Calculated properties

r2SCAN meta-GGA predicts that V6SiP (No. 200) (remark: metallic, and in good metals electrons carry most of the heat) has a K/μ of 2.07, a vl of 7.63 km/s, a transverse acoustic velocity of 4.13 km/s, a vm of 4.61 km/s, a T_Debye of 592 K and a κ_min of 1.6 W m⁻¹ K⁻¹.
r2SCAN meta-GGA gives Hf2NiGa3 (Cm) (remark: metallic, and in good metals electrons carry most of the heat) a K/μ of 1.85, a vl of 4.76 km/s, a transverse acoustic velocity of 2.66 km/s, a vm of 2.97 km/s, a T_Debye of 350 K and a κ_min of 0.88 W m⁻¹ K⁻¹.
r2SCAN meta-GGA predicts that ordered Hf0.2Ti0.8Ru (No. 123) (remark: metallic, and in good metals electrons carry most of the heat) has a K/μ of 1.98, a vl of 6.21 km/s, a transverse acoustic velocity of 3.41 km/s, a vm of 3.80 km/s, a T_Debye of 460 K and a κ_min of 1.2 W m⁻¹ K⁻¹.
r2SCAN meta-GGA predicts that Cr4Cu3S8 (No. 160) (remark: metallic, and in good metals electrons carry most of the heat) has a K/μ of 2.26, a vl of 5.67 km/s, a transverse acoustic velocity of 2.99 km/s, a vm of 3.34 km/s, a T_Debye of 387 K and a κ_min of 0.98 W m⁻¹ K⁻¹.